Q: What does HSE06 give for the (100) surface of B1 In2 Sb3 [I-4m2, tetragonal] (8.5 Å thick film) (remark: doubtful)?
A: The electron affinity is 4.07 eV.